MoTiSi₄ (space group F222, #22), under uniaxial strain of +2% in the [100] direction, other dimensions fixed
functional: DFT-LDA
electronic DOS in a window of about ±0.2 eV centered on the Fermi energy: 0.398 states/eV per atom

SnHfSe₄, 2D sheet, uniaxially strained by +2% along a shortest lattice vector
functional: DFT-LDA
electronic DOS in a window of about ±0.2 eV centered on the Fermi energy: 0.231 states/eV per atom

ZrSnO₃ (space group Pm3̄m, #221), under 5 GPa
functional: DFT (PBEsol)
remark: without LO-TO splitting
top zone-centre optical mode: 598 cm-1

Sn₂PbBaS₄ (space group C2/m, #12), +1% (010) biaxial strain
functional: DFT (PBEsol)
V/N: 27 Å³ per atom